Simulation summary

| Formula | Space group | Method | Result |
|---|---|---|---|
| TlBr2F | C2/m | r²SCAN+rVV10 | hole mass 9° off [101] 1.5 mₑ; hole mass 6° off [10−1] 3.6 mₑ; mh* (∥ b) 4.1 mₑ |
| K2Ni(SeO4)2·6H2O | P2_1/c | r²SCAN+U | a-axis hole mass mh,a 3.3 mₑ; out-of-plane hole effective mass (⊥ ab) 40 mₑ |
| RbSr2OsO5 | Immm | r²SCAN | mh* (∥ b) 9.0 mₑ; a-axis hole mass mh,a 12 mₑ; c-axis hole mass mh,c 19 mₑ |
| TbSeI | Pmmn | r²SCAN+rVV10 | mh* (∥ b) 0.73 mₑ; a-axis hole mass mh,a 0.94 mₑ; c-axis hole mass mh,c 0.97 mₑ |
| Ca3B2N4 | Pnnm | r²SCAN | a-axis hole mass mh,a 0.95 mₑ; mh* (∥ b) 1.1 mₑ; c-axis hole mass mh,c 1.5 mₑ |
| Y4HoN5 | I4/mmm | r²SCAN | mh (∥ ab) 0.51 mₑ; c-axis hole mass mh,c 0.52 mₑ |
| CmBO3 | Pnma | r²SCAN | mh* (∥ b) 0.81 mₑ; c-axis hole mass mh,c 0.98 mₑ; a-axis hole mass mh,a 14 mₑ |
| KMgBe2F8 | P-1 | r²SCAN | effective mass of holes at 3° to the c-axis 3.2 mₑ; hole mass 12° off [1−10] 20 mₑ |
| FrReF6 | R-3m | r²SCAN | mh (∥ ab) 45 mₑ; c-axis hole mass mh,c 43 mₑ |
| Rb2GeO2Se | C2/m | r²SCAN+rVV10 | hole effective mass at 7 degrees from the direction perpendicular to the ab plane 1.5 mₑ; effective hole mass along a direction 7° from the a axis 5.2 mₑ; mh* (∥ b) 8.3 mₑ |
| SrGeOS | Pbcm | r²SCAN | c-axis hole mass mh,c 2.1 mₑ; mh* (∥ b) 2.2 mₑ; a-axis hole mass mh,a 2.2 mₑ |
| CoNaHP2O7 | P1 | r²SCAN+U | effective hole mass along a direction 6° from the a axis 21 mₑ; hole mass 17° off [01−1] 47 mₑ |